DFT results

When the reaction Al(CH3CH(CH3)O)(C2H5)2* → Al(CH3CH(CH3)O)(C2H5)* + C2H5* on Al-terminated Al3Ti(110) is calculated with optB88-vdW//rev-vdW-DF2 (remark: the same calculation in rev-vdW-DF2 missed its lab check; no saddle, as the path falls straight to the products; a reactant or product has no intact minimum), the energy of the highest point on the proposed path relative to the gas-phase reactant is -2.01 eV.
We ran rev-vdW-DF2 on the reaction Cl2* → 2 Cl* on Si-terminated C49-TiSi2(021) (axes a < c < b) (remark: this method missed its lab check; no saddle, as the path falls straight to the products; a reactant or product has no intact minimum) and found that its energy of the highest point on the proposed path relative to the gas-phase reactant is -0.96 eV.
We ran optB88-vdW//rev-vdW-DF2 on Al(C2H5)3* → Al(C2H5)2* + C2H5* on Al/RuAl(100) (Al-terminated substrate, 14.9 added Al/nm²) (1.07 nm² cell) (remark: the same calculation in rev-vdW-DF2 missed its lab check on clean surfaces' barriers; the layer is metastable; no saddle, as the path falls straight to the products; the top lies below the separated reactants or products) and found that its energy of the highest point on the proposed path relative to the gas-phase reactant is -1.33 eV.
When the reaction H2O2* → 2 OH* on Mo(110) is calculated with RPBE//rev-vdW-DF2 (remark: no saddle, as the path falls straight to the products; a reactant or product has no intact minimum), the energy of the highest point on the proposed path relative to the gas-phase reactant is -1.16 eV.
We ran RPBE//rev-vdW-DF2 on the reaction Al(CH3CH(CH2)CH3)3* → Al(CH3CH(CH2)CH3)2* + CH3CH(CH2)CH3* on Al-terminated θ-CuAl2(001) (remark: no saddle, as the path falls straight to the products) and found that its energy of the highest point on the proposed path relative to the gas-phase reactant is 0.61 eV.
We ran RPBE//rev-vdW-DF2 on the reaction SiI3N(C(CH3)(NCH3))(CH3)* → SiI2N(C(CH3)(NCH3))(CH3)* + I* on Sc/Si-terminated ScSi(010) (axes c < a < b) (remark: it probably has a faster way to split; no saddle, as the path falls straight to the products; a reactant or product has no intact minimum; further bonds break past the saddle) and found that its energy of the highest point on the proposed path relative to the gas-phase reactant is -0.75 eV.
We ran RPBE//rev-vdW-DF2 on the reaction Mo(CO)6* → Mo(CO)5* + CO* on Si-terminated tetragonal MoSi2(112) precovered with 15.7 Si per nm² (1.65 nm² cell) (remark: the barrier may be far too high, as the path may not begin at the reactant's lowest pose; the surface itself rearranges; the layer rearranges into a lower form than its reference; the search may have missed a lower arrangement of the layer; the layer is metastable; the barrier may be far too high, as the top wasn't joined to the reactant; no saddle, as the path falls straight to the products) and found that its energy of the highest point on the proposed path relative to the gas-phase reactant is 0.48 eV.
We ran r2SCAN+rVV10//rev-vdW-DF2 on the reaction C2H2* → 2 CH* on Ir(111) precovered with 3.9 C per nm² (1.03 nm² cell) (remark: the same calculation in rev-vdW-DF2 missed its lab check on clean surfaces' barriers; the search may have missed a lower arrangement of the layer; the barrier may be far too high, as the top wasn't joined to the reactant; any barrier to entering the layer is left out; no saddle, as the path falls straight to the products) and found that its energy of the highest point on the proposed path relative to the gas-phase reactant is -1.97 eV.
We ran RPBE//rev-vdW-DF2 on the reaction Si3H8* → SiH3SiH2SiH2* + H* on Co/Si-terminated CoSi(100) (remark: it probably has a faster way to split; no saddle was found on the path) and found that its energy of the highest point on the proposed path relative to the gas-phase reactant is -1.89 eV.
When the reaction WOI4* → WI4* + O* on W(110) is calculated with optB88-vdW//rev-vdW-DF2 (remark: the same calculation in rev-vdW-DF2 missed its lab check; no saddle, as the path falls straight to the products; a reactant or product has no intact minimum; further bonds break past the saddle), the energy of the highest point on the proposed path relative to the gas-phase reactant is -6.98 eV.
When the loss of one ligand from Ni(acac)2* to give Ni(acac)* + acac* on Ni(111) (acac: acetylacetonate) is calculated with r2SCAN+rVV10//rev-vdW-DF2 (remark: the same calculation in rev-vdW-DF2 missed its lab check; close to its periodic image, so may depend on the cell's size; no saddle, and the path may rise further), the energy of the highest point on the proposed path relative to the gas-phase reactant is -2.55 eV.
When the reaction Al(CH3CH(CH2)CH3)2(Cp)* → Al(CH3CH(CH2)CH3)2* + (Cp)* on Al-terminated γ-TiAl(110) is calculated with RPBE//rev-vdW-DF2 (remark: no saddle was found on the path; the top lies below the separated reactants or products), the energy of the highest point on the proposed path relative to the gas-phase reactant is 0.82 eV.
When the Br2_ad → 2 Br_ad step on the Si-terminated (112) slab of tetragonal WSi2 is calculated with RPBE//rev-vdW-DF2 (remark: no saddle, as the path falls straight to the products; a reactant or product has no intact minimum), the energy of the highest point on the proposed path relative to the gas-phase reactant is -1.78 eV.
When dissociative splitting of O2(ads) to 2 O(ads) over Al-terminated Al3Ta (110) is calculated with r2SCAN+rVV10//rev-vdW-DF2 (remark: the same calculation in rev-vdW-DF2 missed its lab check; it probably has a faster way to split; no saddle, as the path falls straight to the products; a reactant or product has no intact minimum), the energy of the highest point on the proposed path relative to the gas-phase reactant is -2.71 eV.
When the loss of one H atom from adsorbed SiH3CH3 to the Ru(0001) surface, leaving SiH2CH3* and H* is calculated with rev-vdW-DF2 (remark: this method missed its lab check; it probably has a faster way to split; no saddle was found on the path; a reactant or product has no intact minimum), the energy of the highest point on the proposed path relative to the gas-phase reactant is -2.40 eV.
When the splitting of surface-bound HCl into adsorbed chlorine and hydrogen atoms on Rh(211) is calculated with optB88-vdW//rev-vdW-DF2 (remark: the same calculation in rev-vdW-DF2 missed its lab check; no saddle, as the path falls straight to the products; a reactant or product has no intact minimum), the energy of the highest point on the proposed path relative to the gas-phase reactant is -0.46 eV.
We ran optB88-vdW//rev-vdW-DF2 on the splitting of adsorbed SiBrI3 into adsorbed SiI3 and one bromine adatom on the silicon-terminated (210) face of TiSi (axis lengths b < c < a) (remark: the same calculation in rev-vdW-DF2 missed its lab check; it probably has a faster way to split; no saddle was found on the path) and found that its energy of the highest point on the proposed path relative to the gas-phase reactant is -2.30 eV.
When the loss of one I atom from adsorbed BH2I to the Cu(111) surface, leaving BH2* and I* is calculated with rev-vdW-DF2 (remark: this method missed its lab check; no saddle, as the path falls straight to the products; a reactant or product has no intact minimum), the energy of the highest point on the proposed path relative to the gas-phase reactant is -1.41 eV.
We ran rev-vdW-DF2 on I2* cracking to 2 atomic I* on a RhAl(110) slab with an Al/Rh mixed termination (remark: this method missed its lab check; no saddle, as the path falls straight to the products; a reactant or product has no intact minimum) and found that its energy of the highest point on the proposed path relative to the gas-phase reactant is -3.07 eV.